Calculated properties

| compound | space group | theory | real part of the dielectric function at 633 nm | optical dielectric constant (imaginary part, 633 nm) |
|---|---|---|---|---|
| orthorhombic B6Hf3Nb2 | Cmmm, no. 65 | r²SCAN | 6.6 | 15 |
| tetragonal Pd12WZn3 | P4/mmm, no. 123 | r²SCAN | -13 | 24 |
| hexagonal Cu3Ga3Rh | P63/m, no. 176 | r²SCAN | -2.9 | 16 |
| orthorhombic LaS6Sc4 | Cmcm, no. 63 | r²SCAN | -0.04 | 2.3 |
| Ca5Ni2As | I4/mcm | r²SCAN | 3.2 | 11 |
| cubic Cr4TaV | F-43m, no. 216 | r²SCAN | 7.4 | 53 |
| orthorhombic B6Ta2Ti3 | Cmmm, no. 65 | r²SCAN | 5.9 | 18 |
| orthorhombic B4IrY | Pbam, no. 55 | r²SCAN | 8.1 | 9.5 |
| cubic FeO6RhSr2 | Fm-3m, no. 225 | r2SCAN+U | 3.6 | 4.0 |
| orthorhombic Ni2PdPt | Cmmm, no. 65 | r²SCAN | -14 | 21 |
| tetragonal Ag8Al4Sc | I4/mmm, no. 139 | r²SCAN | -5.7 | 15 |
| tetragonal Ni2PrSb2 | P4/nmm, no. 129 | r²SCAN | 0.14 | 19 |